Computed values

Crystal; Symmetry; System; Functional; Remark; Quadrupole coupling eQVzz/h of ¹⁴N [MHz]; Net spin on the atom (in its Voronoi cell) [electrons]
c-BN; -; C–Mg defect pair (CN–MgB), charge +1, spin 1/2, about C1 symmetry, nucleus: N with 3 B at 1.50 to 1.52 Å and 1 Mg at 1.86 Å, 2.91 Å from the atom with the most spin; r2SCAN on HSE06 geometries; probably depends on the cell's size; -2.69; 0.057
argutite (GeO2); -; N–vacancy defect pair (NO–VO), charge 0, spin 1/2, about C2v symmetry, nucleus: N with 3 Ge at 1.80 to 1.88 Å, part of the defect, 4.37 Å from the atom with the most spin; r2SCAN on HSE06 geometries; this charge is never the stable one; -5.39; 0.076
w-AlN; -; Ge–S defect pair (GeAl–SN), charge +1, spin 1/2, about Cs symmetry, nucleus: N with 3 Al at 1.88 to 1.92 Å and 1 Ge at 1.90 Å, 1.9 Å from the atom with the most spin, mean of 2 alike; r2SCAN on HSE06 geometries; this charge is never the stable one; 1.70; 0.128
sinoite (N2OSi2); -; Al–O defect pair (AlSi–ON), charge -1, spin 1/2, about C1 symmetry, nucleus: N with 3 Si at 1.73 to 1.74 Å, 2.73 Å from the atom with the most spin; r2SCAN on HSE06 geometries; this charge is never the stable one; -2.02; 0.052
beta-N4Si3; -; Al–Mg defect pair (AlSi–MgSi), charge 0, spin 1/2, about C1 symmetry, nucleus: N with 2 Si at 1.65 to 1.66 Å and 1 Mg at 1.91 Å, 3.11 Å from the atom with the most spin; r2SCAN on HSE06 geometries; -; 1.17; 0.067
cubic O3Y2; -; Ca–N defect pair (CaY–NO), charge +1, spin 1/2, on the Y site with 6 O at a mean 2.28 Å, about C1 symmetry, nucleus: N with 1 O at 1.39 Å, 1 Ca at 2.36 Å and 2 Y at 2.45 to 2.61 Å, part of the defect and with the most spin; r2SCAN on HSE06 geometries; -; -7.51; 0.703
wurtzite GaN; -; Ca–Sc defect pair (CaGa–ScGa), charge 0, spin 1/2, about C1 symmetry, nucleus: N with 4 Ga at 1.92 to 1.96 Å, 2.88 Å from the atom with the most spin; r2SCAN on HSE06 geometries; -; 0.27; 0.068
HfZrO4; Pc; F on O's site next to N on O's site, polar orthorhombic phase, Hf and Zr in alternate (001) planes, charge +1, spin 1/2, on the O site with 1 Hf and 2 Zr at a mean 2.11 Å and the O site with 2 Hf and 1 Zr at a mean 2.11 Å, about C1 symmetry, nucleus: N with 2 Hf at 2.11 to 2.17 Å and 1 Zr at 2.22 Å, part of the defect and with the most spin; r2SCAN on HSE06 geometries; this charge is never the stable one; 5.76; 0.827
baddeleyite-type HfO2; -; N–Ti defect pair (NO–TiHf), charge 0, spin 1/2, on the O site with 3 Hf at a mean 2.08 Å, about C1 symmetry, nucleus: N with 1 Ti at 1.95 Å and 2 Hf at 2.16 to 2.22 Å, part of the defect and with the most spin; r2SCAN on HSE06 geometries; this charge is never the stable one; 5.95; 0.826